First-principles data

GeSi3C4 in #115, +3% [001] uniaxial strain by PBEsol → volume 11 Å³/atom